| Crystal | Symmetry | Method | Shortest Cr–O distance [Å] | Shortest Al–O distance [Å] | Shortest Pt–O distance [Å] |
|---|---|---|---|---|---|
| PtAlCrO₆ | P4₂nm | r2SCAN | 1.88 | 1.89 | 1.95 |